FeIn3 (P42/mnm), on the lattice of RuIn3 by hybrid DFT (HSE06) → density of electronic states g(E) within roughly 0.4 eV on either side of the Fermi level 0.319 states/eV per atom, spin polarization P close to the Fermi level 8.16 %, highest spin moment of any atom 2.942 μ_B
IrCoNi2Si8 (R-3m), at 6 GPa by DFT (LDA) → density of electronic states g(E) within roughly 0.4 eV on either side of the Fermi level 0.200 states/eV per atom
CoFe10Pd (P-1, triclinic) by hybrid DFT (HSE06) → density of electronic states g(E) within roughly 0.4 eV on either side of the Fermi level 0.388 states/eV per atom, spin polarization P close to the Fermi level -43.77 %, highest spin moment of any atom 3.176 μ_B
CrMoN4W2 (P-6m2, hexagonal) by BEEF-vdW → density of electronic states g(E) within roughly 0.4 eV on either side of the Fermi level 0.570 states/eV per atom
In3Pu (P4/mmm, tetragonal), (001)-plane biaxial strain: +2.4%, cell clamped out of plane by DFT-PBEsol (remark: not the ground state) → density of electronic states g(E) within roughly 0.4 eV on either side of the Fermi level 2.094 states/eV per atom, average in-plane stress (tensile positive) 3.103 GPa
Co3Ni2RuSi4 (Pmm2, orthorhombic) by OFR2 → density of electronic states g(E) within roughly 0.4 eV on either side of the Fermi level 0.586 states/eV per atom
ordered HfSe1.75Te0.25 (P3m1, trigonal) by DFT (LDA) → density of electronic states g(E) within roughly 0.4 eV on either side of the Fermi level 0.188 states/eV per atom
V11Mn (Immm) by hybrid DFT (HSE06) → density of electronic states g(E) within roughly 0.4 eV on either side of the Fermi level 1.117 states/eV per atom
Pt6Te5S (R32), on the lattice of Pd6Te5S by DFT-PBEsol → density of electronic states g(E) within roughly 0.4 eV on either side of the Fermi level 0.540 states/eV per atom
Hf2Sn3Se10 (C2/m), -0.75% biaxial strain in the (001) plane by vdW-DF2 → density of electronic states g(E) within roughly 0.4 eV on either side of the Fermi level 0.265 states/eV per atom
MoNbSe8W2 (P3m1, trigonal) by LDA+SOC → density of electronic states g(E) within roughly 0.4 eV on either side of the Fermi level 0.243 states/eV per atom
Sn2SbTe2Se (Pm) by rVV10 → density of electronic states g(E) within roughly 0.4 eV on either side of the Fermi level 0.277 states/eV per atom, Voigt–Reuss–Hill shear modulus 10.17 GPa, E_Hill 26.55 GPa, Voigt-Reuss-Hill Poisson ratio ν_VRH 0.305
CrFe3Ta4 (I4/mmm, tetragonal), I4/mmm atomic arrangement with 42% mixed pairs by DFT (r2SCAN) → density of electronic states g(E) within roughly 0.4 eV on either side of the Fermi level 0.692 states/eV per atom, spin polarization P close to the Fermi level 43.85 %, highest spin moment of any atom 1.523 μ_B
Fe2O9SnSr3 (P-3m1, trigonal) by DFT-PBEsol → density of electronic states g(E) within roughly 0.4 eV on either side of the Fermi level 0.251 states/eV per atom, spin polarization P close to the Fermi level -19.95 %, highest spin moment of any atom 2.881 μ_B
Al3Au8CoTi4 (P4/mmm, tetragonal), under 8 GPa by DFT-PBEsol → density of electronic states g(E) within roughly 0.4 eV on either side of the Fermi level 0.827 states/eV per atom, spin polarization P close to the Fermi level -18.44 %, highest spin moment of any atom 1.443 μ_B
HfTi2N3 (C2/m), -1% biaxial strain in the (010) plane by DFT (r2SCAN) → density of electronic states g(E) within roughly 0.4 eV on either side of the Fermi level 0.380 states/eV per atom, elastic strain energy 4.418 meV/atom, average in-plane stress (tensile positive) -6.803 GPa
Ba2SrY3Ag3Al3 (Imm2), on the lattice of Ba2SrY3Ag3In3 by DFT (r2SCAN) → density of electronic states g(E) within roughly 0.4 eV on either side of the Fermi level 0.687 states/eV per atom
C6Si3Ti2V (P3m1, trigonal), under 8 GPa by rSCAN → density of electronic states g(E) within roughly 0.4 eV on either side of the Fermi level 0.270 states/eV per atom
FePt6Ni (P4/mmm) by DFT (r2SCAN) → density of electronic states g(E) within roughly 0.4 eV on either side of the Fermi level 1.220 states/eV per atom, highest spin moment of any atom 3.488 μ_B
W4Ta3Mo9 (Pm-3m), +2.4% biaxial strain in the (110) plane by DFT-PBEsol → density of electronic states g(E) within roughly 0.4 eV on either side of the Fermi level 0.478 states/eV per atom, elastic strain energy 23.02 meV/atom, average in-plane stress (tensile positive) 9.828 GPa
Mo2Se8SnW (P3m1, trigonal) by vdW-DF2 → density of electronic states g(E) within roughly 0.4 eV on either side of the Fermi level 0.292 states/eV per atom
Hf3PtSe8 (P-3m1, trigonal), (0001) plane strained biaxially by -4.5% by optB86b-vdW → density of electronic states g(E) within roughly 0.4 eV on either side of the Fermi level 0.186 states/eV per atom
AlIrO4 (I41md, tetragonal) by DFT (LDA) → density of electronic states g(E) within roughly 0.4 eV on either side of the Fermi level 0.319 states/eV per atom
copper(II) hexafluorozirconate (P21/c, monoclinic) by LDA (VWN) → density of electronic states g(E) within roughly 0.4 eV on either side of the Fermi level 0.216 states/eV per atom, highest spin moment of any atom 0.000 μ_B
As2Bi2Ni2Pd2Zr3 (Pm, monoclinic) by TASK → density of electronic states g(E) within roughly 0.4 eV on either side of the Fermi level 0.320 states/eV per atom
MoP2 (Pa-3) by TPSS → density of electronic states g(E) within roughly 0.4 eV on either side of the Fermi level 0.706 states/eV per atom, spin polarization P close to the Fermi level 52.76 %, highest spin moment of any atom 1.723 μ_B
AuIn3Pd12 (P4/mmm, tetragonal) by DFT (r2SCAN) → density of electronic states g(E) within roughly 0.4 eV on either side of the Fermi level 0.732 states/eV per atom
HfCo4Ge6 (I-42m), -0.5% uniaxial strain along [110] by DFT (LDA) → density of electronic states g(E) within roughly 0.4 eV on either side of the Fermi level 0.519 states/eV per atom
Fe3In2B2 (Cmmm), spins alternating (100) planes by TM → density of electronic states g(E) within roughly 0.4 eV on either side of the Fermi level 0.541 states/eV per atom, highest spin moment of any atom 2.197 μ_B
Cu9Pd2Pt (P4/mmm, tetragonal), -1% axial strain in the [100] direction by DFT-PBEsol → density of electronic states g(E) within roughly 0.4 eV on either side of the Fermi level 0.431 states/eV per atom, elastic strain energy 0.366 meV/atom, applied uniaxial stress (σ > 0 for tension) -0.922 GPa
SSe3Sn3Te2 (P3m1, trigonal), P3m1 atomic arrangement with 25% mixed pairs by HSE06+D3(BJ) → density of electronic states g(E) within roughly 0.4 eV on either side of the Fermi level 0.147 states/eV per atom
B4OsU (Cmmm, orthorhombic) by DFT-PBEsol (remark: doubtful: the average over energy may be far from the value at the Fermi level itself, and can even change the other way) → density of electronic states g(E) within roughly 0.4 eV on either side of the Fermi level 0.863 states/eV per atom